Simulation summary

ωB97X-D3(BJ) run on activated complex through which SiHCl₃ and SiH₄ exchange ligands in the gas phase to form SiH₂Cl₂ and SiH₃Cl, S = 0 pathway finished: Si-Cl distance (forming bond) = 2.44 Å, Si-Cl Mayer bond order (forming bond) = 0.53
ωB97X-D3(BJ) run on ligand redistribution SiCl₃CH₂CH₃(g) + Zn(C₂H₅)₂(g) → SiCl₂(CH₂CH₃)₂(g) + Zn(C₂H₅)Cl(g) finished: Si-Cl distance (reacting bond in the first reactant) = 2.04 Å, Si-Cl Mayer bond order (reacting bond in the first reactant) = 1.21, Hirshfeld charge on the Si in the first reactant = 0.36 e, Zn-C distance (reacting bond in the second reactant) = 1.96 Å, Zn-C Mayer bond order (reacting bond in the second reactant) = 0.97, Hirshfeld charge on the Zn in the second reactant = 0.48 e
ωB97X-D3(BJ) run on the transition state of the gas-phase ligand exchange RhCl3 + SiH2I2 → RhCl2I + SiH2ClI, triplet path finished: Si-Cl distance (forming bond) = 2.31 Å, Si-Cl Mayer bond order (forming bond) = 0.69
ωB97X-D3(BJ) run on the transition state of the gas-phase oxidative addition IrCl3 + SiH2Cl2 → Ir(SiH2Cl)Cl4, triplet path finished: Si-Cl distance (breaking bond) = 2.22 Å, Si-Cl Mayer bond order (breaking bond) = 0.82, Ir-Si distance (forming bond) = 2.73 Å, Ir-Si Mayer bond order (forming bond) = 0.35, Ir-Cl distance (forming bond) = 2.39 Å, Ir-Cl Mayer bond order (forming bond) = 0.47
ωB97X-D3(BJ) run on transition state of the gas-phase oxidative addition Rh(hfac)(CO)2 + SiH2Cl2 → Rh(SiH2Cl)(hfac)Cl(CO)2, singlet path; hfac: hexafluoroacetylacetonate finished: Si-Cl distance (breaking bond) = 2.25 Å, Si-Cl Mayer bond order (breaking bond) = 0.72, Rh-Si distance (forming bond) = 2.53 Å, Rh-Si Mayer bond order (forming bond) = 0.52, Rh-Cl distance (forming bond) = 2.41 Å, Rh-Cl Mayer bond order (forming bond) = 0.57
ωB97X-D3(BJ) run on the transition state of the gas-phase silylation CoCl2 + Si2H6 → Co(SiH3)Cl + SiH3Cl, quartet path finished: Si-Cl distance (forming bond) = 2.29 Å, Si-Cl Mayer bond order (forming bond) = 0.68
ωB97X-V run on TS for the gas-phase reaction of WCl₅ with cyclo[OSiH₂OSiH₂OSiH₂OSiH₂] to give W(OSiH₂OSiH₂OSiH₂OSiH₂Cl)Cl₄, doublet path; second reactant: a molecular model of a siloxane ring of four Si; surface modeled: silica finished: Si-Cl distance (forming bond) = 2.32 Å, Si-Cl Mayer bond order (forming bond) = 0.67
B3LYP-D4/C-PCM run on second transition state in the aqueous cleavage of the Si-Cl bond of SiH(SiH3)2-Cl (a cluster model of silicon after a halogen's etch) by HF, 3 further explicit waters, etchant at 1 mol/L, associative path; at this point: H transfer finished: Si-Cl distance (bond to the leaving group) = 2.853 Å, magnitude of the imaginary frequency = 203 cm-1